With DFT-HSE06, we obtain for tetragonal SrMnPb (P4/nmm) (on the lattice of SrMnGe) a DOS near EF (about ±0.2 eV) of 0.453 states/eV per atom, an electron spin polarization in an energy window around EF of -32.62 % and a maximum spin magnetic moment on a single atom of 4.147 μB.
Calculations on monoclinic In2GaSb3 (C2/m) (Immm order) with DFT-HSE06 yield a calculated bandgap energy of 0.00 eV.